Task: estimate the HSE06 on r2SCAN geometries result for an O atom (bonded to 2 In and 2 Zn; 3.23 Å from the defect) at an O vacancy (charge 0; the missing O was bonded to 1 In and 2 Ga; nearest metals Ga at 1.6 Å, In at 1.7 Å, Ga at 2.5 Å, Zn at 3.0 Å and Ga at 3.5 Å) in underdense amorphous InGaZnO₄ of density 5.53 g/cm³ (remark: such values missed their lab check; a learned potential made the glass).
Answer: electric quadrupole coupling constant C_Q of the O-17 nucleus -4.28 MHz